Compound; Space group; Theory; Remark; Hole mass (harmonic mean over directions) [m_e]
Ge₆S₂Te₃Se; Cm; LDA; doubtful; 0.211
InZnAsTe; R3m; GGA-PBEsol; doubtful: the gap is so narrow that the bands may be inverted; 0.286
La₂TeSeS; P2/m; HSE06+D3(BJ); doubtful; 1.010
potassium indium tungstate; P3̄m1; r²SCAN; doubtful; 2.772
Na₂H₂SSe; Pm; rSCAN; doubtful; 0.785
Ba₃NP; P6₃/mmc; r2SCAN+SOC; -; 0.317
Hg3Zn2S5; Imm2; AM05; doubtful: the gap is so narrow that the bands may be inverted; 0.123
ordered Ge₀.₂Si₀.₈C; Imm2; HSE; doubtful; 0.506
Pt₂TiS₆; C2/m; r²SCAN; -; 1.188
TiZr₂S₃H₃Cl₃; Cm; rev-vdW-DF2; -; 0.924
As₂OSe₂; C2/m; LDA; -; 0.530
PtPdBa₂H₈; C2/m; vdW-DF-cx; -; 0.548
Al₂PTaO₈; Cmmm; LDA; -; 1.816
FeRuZrGe; F4̄3m; r2SCAN+rVV10; -; 0.211
AgCs₂Br; R3m; TASK; -; 3.148
BaSrBi2B2S8; Cm; r2SCAN+D3(BJ); -; 0.716